Simulation summary

At the DFT-r2SCAN level, Al$_{2}$CaHfO$_{6}$ [Pnnm] shows a volume per atom of 11.1 Å^3/atom.
At the r²SCAN+U level, GaO$_{5}$V$_{2}$ [C2/c] shows a volume per atom of 11.9 Å^3/atom.
At the r²SCAN+rVV10 level, Ta2WO7 [P21/c] shows a volume per atom of 11.5 Å^3/atom.
According to DFT-r2SCAN, YMo2N3 [I-4m2] has a volume per atom of 13.2 Å^3/atom.